Formula & Space group & System & Method & Remark & Result \\
\hline
Y$_{2}$TeSe$_{2}$ & #71 & 600 K & r2SCAN+rVV10 & - & median mean free path of heat carriers 8.9 nm; median heat-carrier speed 2.1 km/s; median relaxation time of heat-carrying phonons 4.4 ps \\
SnV$_{3}$O$_{8}$ & #1 & - & r2SCAN+U & - & Sn-projected mean phonon frequency 203 cm^-1; V-projected mean phonon frequency 317 cm^-1; O-projected mean phonon frequency 456 cm^-1 \\
CsBeCrSe$_{3}$ & #63 & - & r2SCAN+rVV10 & - & RMS atomic displacement (Cr, a axis, 298 K) 0.081 Å; √⟨u_b²⟩ of Cr at 298 K 0.097 Å; u$_{rms}$ of Cr along c at 298 K 0.084 Å; RMS atomic displacement (Se, a axis, 298 K) 0.092 Å; √⟨u_b²⟩ of Se at 298 K 0.096 Å; u$_{rms}$ of Se along c at 298 K 0.089 Å \\
Mg4ZnO5 & C2/m & - & r2SCAN & - & one-dimensional r.m.s. amplitude of vibration of magnesium atoms at 0 K 0.047 Å; one-dimensional r.m.s. amplitude of vibration of zinc atoms at 0 K 0.040 Å; one-dimensional r.m.s. amplitude of vibration of oxygen atoms at 0 K 0.051 Å \\
Ba4Y2Cu6O13 & Pmmm & - & r2SCAN & - & RMS atomic displacement (Cu, a axis, 298 K) 0.069 Å; √⟨u_b²⟩ of Cu at 298 K 0.071 Å; u$_{rms}$ of Cu along c at 298 K 0.094 Å; RMS atomic displacement (O, a axis, 298 K) 0.084 Å; √⟨u_b²⟩ of O at 298 K 0.097 Å; u$_{rms}$ of O along c at 298 K 0.101 Å \\
NaCaIrH6 & F-43m & holes & r2SCAN + SOC & The holes are so heavy that they may hop rather than move in bands, which the calculation assumes & absolute Seebeck coefficient S(T = 300 K) at doping level N = 1e+18 cm⁻³ 847 μV/K; absolute Seebeck coefficient S(T = 300 K) at doping level N = 1e+19 cm⁻³ 649 μV/K; absolute Seebeck coefficient S(T = 300 K) at doping level N = 1e+20 cm⁻³ 450 μV/K; absolute Seebeck coefficient S(T = 300 K) at doping level N = 1e+21 cm⁻³ 250 μV/K \\
HfSnS$_{4}$ & #10 & 300 K & r2SCAN+rVV10 & - & phonon thermal conductivity (κ$_{ph}$) 5.0 W/m·K; lattice thermal conductivity κ$_{pure}$ of isotopically pure material 5.1 W/m·K; lattice contribution to the thermal conductivity with 100 nm grains 3.1 W/m·K; lattice thermal diffusivity α$_{L}$ 3.1 mm²/s; isochoric heat capacity Cv 1.64 MJ/(m³ K); heat-capacity-weighted anharmonic linewidth-to-frequency ratio in percent 3.4 \\
CaTa2O6 & C2/m & - & r2SCAN & - & formation energy per atom -3.24 eV atom⁻¹ \\
AgCd2GaTe4 & I-42m & - & r2SCAN+rVV10 & - & one-dimensional r.m.s. amplitude of vibration of silver atoms at 0 K 0.054 Å; one-dimensional r.m.s. amplitude of vibration of cadmium atoms at 0 K 0.049 Å; one-dimensional r.m.s. amplitude of vibration of gallium atoms at 0 K 0.047 Å; one-dimensional r.m.s. amplitude of vibration of tellurium atoms at 0 K 0.042 Å \\
CaHfTeO$_{6}$ & #163 & - & r2SCAN & - & vibrational frequency with the highest IR intensity 455 cm^-1; maximum IR mode intensity 2289 km/mol; infrared intensity sum 6541 km/mol; maximum polar-mode LO frequency ω$_{LO}$ 725 cm^-1 \\
Ag$_{2}$Mo$_{3}$Te$_{3}$O$_{16}$ & #5 & negative charge carriers (e⁻) & HSE06 + SOC & - & absolute Seebeck coefficient S(T = 300 K) at doping level N = 1e+18 cm⁻³ -599 μV/K; absolute Seebeck coefficient S(T = 300 K) at doping level N = 1e+19 cm⁻³ -401 μV/K; absolute Seebeck coefficient S(T = 300 K) at doping level N = 1e+20 cm⁻³ -208 μV/K; absolute Seebeck coefficient S(T = 300 K) at doping level N = 1e+21 cm⁻³ -44 μV/K \\
zincblende beryllium polonide & #216 & - & r2SCAN & - & single-crystal elastic constant C11 84.6 GPa; single-crystal elastic constant C12 34.0 GPa; single-crystal elastic constant C44 42.8 GPa \\
Sr2PbO4 & Pbam & - & r2SCAN & - & vibrational frequency with the highest IR intensity 254 cm^-1; maximum IR mode intensity 1464 km/mol; infrared intensity sum 4218 km/mol; maximum polar-mode LO frequency ω$_{LO}$ 557 cm^-1 \\
Ni2FeSe4 & C2/m & - & r2SCAN & - & RMS atomic displacement (Se, a axis, 298 K) 0.100 Å; √⟨u_b²⟩ of Se at 298 K 0.086 Å; u$_{rms}$ of Se along c at 298 K 0.087 Å \\
TbTaO4 & C2/c & - & r2SCAN & - & average on-site harmonic force constant for terbium 226 N/m; average on-site harmonic force constant for tantalum 623 N/m; average on-site harmonic force constant for oxygen 235 N/m \\
CuCoO$_{3}$ & #148 & - & r2SCAN+U & - & one-dimensional r.m.s. amplitude of vibration of copper atoms at 298 K 0.055 Å; one-dimensional r.m.s. amplitude of vibration of cobalt atoms at 298 K 0.048 Å; one-dimensional r.m.s. amplitude of vibration of oxygen atoms at 298 K 0.062 Å \\
lithium ditungstate (Li$_{2}$W$_{2}$O$_{7}$) & #2 & - & r2SCAN & - & maximum polar-mode LO frequency ω$_{LO}$ 1000 cm^-1 \\
MnCo$_{2}$Ga$_{3}$ & #123 & - & r2SCAN & without LO-TO splitting & ω$_{max}$(Γ) 249 cm^-1 \\
Ca$_{2}$AlCrO$_{5}$ & #46 & 600 K & r2SCAN+U & - & median mean free path of heat carriers 7.3 nm; median heat-carrier speed 3.9 km/s; median relaxation time of heat-carrying phonons 1.6 ps \\
TiO(IO3)2 & Cmc21 & - & r2SCAN and r2SCAN+rVV10 & signs depend on the cell's orientation & electronic contribution to the Pockels coefficient r$_{33}$ 3.02 pm/V; electronic contribution to the Pockels coefficient r$_{13}$ 0.55 pm/V; electronic contribution to the Pockels coefficient r$_{51}$ 0.41 pm/V; electronic contribution to the Pockels coefficient r$_{23}$ 0.18 pm/V; electronic contribution to the Pockels coefficient r$_{42}$ 0.16 pm/V \\
m-lithium zirconate & - & - & r2SCAN & - & volume 10.1 Å^3/atom \\
1T-hafnium diselenide & #164 & negative charge carriers (e⁻) & r2SCAN + SOC & The undoped crystal's own electrons and holes change the coefficient by 10 μV/K or more up to 10¹⁸ per cm³ at 600 K and up to 10¹⁹ at 900 K, and the second set's often at heavier doping and lower temperature too. Those values hang on the gap, and on giving electrons and holes the same relaxation time. r2SCAN usually makes a gap too narrow. HSE06 gives these bands a gap of 0.96 eV & highest power factor normalised by the relaxation time at 300 K with a Seebeck coefficient of magnitude no less than 100 microvolts per K 25 ×10¹⁰ W/(m K² s) \\
Rb$_{3}$GaO$_{3}$ & #12 & 300 K & r2SCAN & - & lattice thermal conductivity κ$_{L}$ of an individual 100 nm crystallite along the a axis 1.1 W/m·K; lattice thermal conductivity κ$_{L}$ of an individual 100 nm crystallite along the b axis 0.69 W/m·K; κ$_{L}$ along c in a single 100 nm grain 0.88 W/m·K \\
CuPt-ordered Ga2AsP & R3m & at 300 K & r2SCAN & - & 50% quantile of the κ$_{L}$-weighted phonon frequency distribution 58 cm^-1; 90% quantile of the κ$_{L}$-weighted phonon frequency distribution 115 cm^-1 \\